Simulation summary

An O atom (bonded to 1 In, 1 Ga and 1 Zn at 1.84 to 2.12 Å) in low-density amorphous structure of InGaZnO4 at 4.75 grams per cubic centimetre (no defects, quench #5) was studied in r2SCAN meta-GGA (remark: such values missed their lab check; a learned potential made the glass), where its ¹⁷O quadrupole coupling C_Q (eQV_zz/h) equals 3.56 MHz and its quadrupolar asymmetry parameter η_Q equals 0.30.